First-principles data

crystal & space group & method & result \\
\hline
Sc8IrGa3 & #186 & r2SCAN meta-GGA & mean Bader atomic volume of scandium 13.1 Å³; mean Bader atomic volume of iridium 38.3 Å³; mean Bader atomic volume of gallium 34.4 Å³ \\
V2Rh3Pt3 & #187 & r2SCAN meta-GGA & mean Bader atomic volume of vanadium 9.0 Å³; mean Bader atomic volume of rhodium 14.8 Å³; mean Bader atomic volume of platinum 16.6 Å³ \\
YbZnIn & #194 & r2SCAN meta-GGA & mean Bader atomic volume of ytterbium 17.7 Å³; mean Bader atomic volume of zinc 21.6 Å³; mean Bader atomic volume of indium 28.7 Å³ \\
NaCu2AsSe4 & I-42m & r2SCAN meta-GGA & mean Bader atomic volume of sodium 10.1 Å³; mean Bader atomic volume of copper 16.1 Å³; mean Bader atomic volume of arsenic 18.9 Å³; mean Bader atomic volume of selenium 31.8 Å³ \\
RaSe2 & C2/c & r2SCAN+rVV10 & mean Bader atomic volume of radium 32.3 Å³; mean Bader atomic volume of selenium 37.1 Å³ \\
C20H14N4 & #2 & r2SCAN+rVV10 & mean Bader atomic volume of carbon 10.8 Å³; mean Bader atomic volume of hydrogen 6.3 Å³; mean Bader atomic volume of nitrogen 13.1 Å³ \\
YbMnSb2 & #129 & r2SCAN meta-GGA & mean Bader atomic volume of ytterbium 17.5 Å³; mean Bader atomic volume of manganese 15.6 Å³; mean Bader atomic volume of antimony 33.0 Å³ \\
Sc3IrGa2Al3 & #189 & r2SCAN meta-GGA & mean Bader atomic volume of scandium 11.6 Å³; mean Bader atomic volume of iridium 37.0 Å³; mean Bader atomic volume of gallium 28.8 Å³; mean Bader atomic volume of aluminum 9.5 Å³ \\
AgScSe2 & P-3m1 & r2SCAN meta-GGA & mean Bader atomic volume of silver 19.2 Å³; mean Bader atomic volume of scandium 10.7 Å³; mean Bader atomic volume of selenium 28.6 Å³ \\
La2Zn4Al3Si & P-4m2 & r2SCAN meta-GGA & mean Bader atomic volume of lanthanum 22.9 Å³; mean Bader atomic volume of zinc 21.2 Å³; mean Bader atomic volume of aluminum 14.4 Å³; mean Bader atomic volume of silicon 21.9 Å³ \\
Tl2BiSbSe4 & Imma & r2SCAN+rVV10 & mean Bader atomic volume of thallium 29.0 Å³; mean Bader atomic volume of bismuth 24.5 Å³; mean Bader atomic volume of antimony 23.5 Å³; mean Bader atomic volume of selenium 30.6 Å³ \\
CsRbAg2HfTe4 & #3 & r2SCAN+rVV10 & mean Bader atomic volume of cesium 38.2 Å³; mean Bader atomic volume of rubidium 30.6 Å³; mean Bader atomic volume of silver 24.5 Å³; mean Bader atomic volume of hafnium 16.7 Å³; mean Bader atomic volume of tellurium 45.6 Å³ \\
InTeAt & #14 & r2SCAN+rVV10 & mean Bader atomic volume of indium 23.6 Å³; mean Bader atomic volume of tellurium 42.9 Å³; mean Bader atomic volume of astatine 54.8 Å³ \\
Sr2MgPtO6 & Fm-3m & r2SCAN meta-GGA & mean Bader atomic volume of strontium 16.0 Å³; mean Bader atomic volume of magnesium 4.3 Å³; mean Bader atomic volume of platinum 10.6 Å³; mean Bader atomic volume of oxygen 12.7 Å³ \\
Tl2Ni(CN)4 & P21/c & r2SCAN meta-GGA & mean Bader atomic volume of thallium 30.1 Å³; mean Bader atomic volume of nickel 10.8 Å³; mean Bader atomic volume of carbon 11.2 Å³; mean Bader atomic volume of nitrogen 20.8 Å³ \\
Li2TlSbBr6 & R-3 & r2SCAN+rVV10 & mean Bader atomic volume of lithium 3.9 Å³; mean Bader atomic volume of thallium 33.5 Å³; mean Bader atomic volume of antimony 20.1 Å³; mean Bader atomic volume of bromine 38.3 Å³ \\
Cs2GeF4 & P21/m & r2SCAN meta-GGA & mean Bader atomic volume of cesium 37.6 Å³; mean Bader atomic volume of germanium 25.4 Å³; mean Bader atomic volume of fluorine 18.0 Å³ \\
Tl2SrPuSe4 & #10 & r2SCAN+rVV10 & mean Bader atomic volume of thallium 31.4 Å³; mean Bader atomic volume of strontium 19.1 Å³; mean Bader atomic volume of plutonium 20.7 Å³; mean Bader atomic volume of selenium 34.9 Å³ \\
AgCu2F8 & P21/c & r2SCAN meta-GGA & mean Bader atomic volume of silver 14.3 Å³; mean Bader atomic volume of copper 9.0 Å³; mean Bader atomic volume of fluorine 13.1 Å³ \\
Hf2ON2 & P21/m & r2SCAN meta-GGA & mean Bader atomic volume of hafnium 10.5 Å³; mean Bader atomic volume of oxygen 13.1 Å³; mean Bader atomic volume of nitrogen 14.0 Å³ \\
Cr2Fe3Rh4 & #12 & r2SCAN meta-GGA & mean Bader atomic volume of chromium 10.7 Å³; mean Bader atomic volume of iron 11.5 Å³; mean Bader atomic volume of rhodium 16.1 Å³ \\
CeLuCu2O2Te2 & #99 & r2SCAN meta-GGA & mean Bader atomic volume of cerium 18.7 Å³; mean Bader atomic volume of lutetium 13.9 Å³; mean Bader atomic volume of copper 14.2 Å³; mean Bader atomic volume of oxygen 12.9 Å³; mean Bader atomic volume of tellurium 32.4 Å³ \\
Na2ScInSi4O12 & #5 & r2SCAN meta-GGA & mean Bader atomic volume of sodium 8.3 Å³; mean Bader atomic volume of scandium 8.3 Å³; mean Bader atomic volume of indium 11.2 Å³; mean Bader atomic volume of silicon 2.8 Å³; mean Bader atomic volume of oxygen 15.3 Å³ \\
ZrGeO4 (zirconium germanate) & #88 & r2SCAN meta-GGA & mean Bader atomic volume of zirconium 9.7 Å³; mean Bader atomic volume of germanium 6.8 Å³; mean Bader atomic volume of oxygen 11.6 Å³ \\
Y3MgRh2 & #72 & r2SCAN meta-GGA & mean Bader atomic volume of yttrium 18.4 Å³; mean Bader atomic volume of magnesium 12.7 Å³; mean Bader atomic volume of rhodium 41.3 Å³ \\
TiVCrFe & #99 & r2SCAN meta-GGA & mean Bader atomic volume of titanium 10.5 Å³; mean Bader atomic volume of vanadium 11.3 Å³; mean Bader atomic volume of chromium 15.2 Å³; mean Bader atomic volume of iron 16.1 Å³ \\
Sr3MgOs2O9 & #164 & r2SCAN meta-GGA & mean Bader atomic volume of strontium 15.9 Å³; mean Bader atomic volume of magnesium 4.3 Å³; mean Bader atomic volume of osmium 10.3 Å³; mean Bader atomic volume of oxygen 12.5 Å³ \\
BaCuCm2O5 & #127 & r2SCAN+U & mean Bader atomic volume of barium 22.6 Å³; mean Bader atomic volume of copper 11.4 Å³; mean atomic basin volume of curium from Bader analysis 16.0 Å³; mean Bader atomic volume of oxygen 12.6 Å³ \\
CsRbAs & Pmma & r2SCAN+rVV10 & mean Bader atomic volume of cesium 44.0 Å³; mean Bader atomic volume of rubidium 34.5 Å³; mean Bader atomic volume of arsenic 49.8 Å³ \\
C22H18Br4O4 & #12 & r2SCAN+rVV10 & mean Bader atomic volume of carbon 8.8 Å³; mean Bader atomic volume of hydrogen 6.2 Å³; mean Bader atomic volume of oxygen 15.4 Å³; mean Bader atomic volume of bromine 33.4 Å³ \\
Zr6O11 & #25 & r2SCAN meta-GGA & mean Bader atomic volume of zirconium 11.4 Å³; mean Bader atomic volume of oxygen 12.1 Å³ \\
RbGeI3 (rubidium germanium iodide) & #33 & r2SCAN+rVV10 & mean Bader atomic volume of rubidium 30.0 Å³; mean Bader atomic volume of germanium 20.7 Å³; mean Bader atomic volume of iodine 50.4 Å³ \\